DFT results

[PBEsol ΔSCF on r2SCAN geometries] zincblende CdTe (F-43m), Te-site vacancy (V(Te)), charge 0, atom: Cd with 1 Cd at 2.82 Å and 3 Te at 2.99 to 3.14 Å, 2.0 Å from the defect (remark: such values missed their lab check, which had only other elements): core-level Cd 3d binding-energy shift (relative to the perfect crystal) = -0.26 eV